DFT results

- Cu in the Σ = 5 (310) symmetric tilt boundary of fcc Al, tilt axis [001], 0.99 solute atoms per nm²: RPBE (remark: the same calculation in r2SCAN missed its lab check) segregation energy at the most stable site, relative to the most stable site in bulk Al (negative = bound) -0.35 eV